First-principles data

Formula  Symmetry  Method  Remark  Result
LaPd2PtSi  P4mm  r2SCAN meta-GGA  -  width of hyperbolic range 0.00 eV; mean interband ε2 from 800 to 2500 nm 32
cubic PtYBa$_{2}$O$_{6}$  #225  r2SCAN meta-GGA  metallic, and in good metals electrons carry most of the heat  bulk over shear modulus 1.92; longitudinal sound speed 5.82 km/s; transverse sound speed 3.23 km/s; mean sound speed 3.60 km/s; Debye temperature 438 K; minimum lattice thermal conductivity 1.1 W/(m K)